Calculated properties

We ran r²SCAN on Ti3AlC2 (space group P63/mmc) and found that its ΔHf is -0.88 eV/atom.